Simulation summary

r²SCAN+rVV10 run on LiScTe₄Zr [#156] finished: magnetic moment = 0.0 Bohr magnetons per atom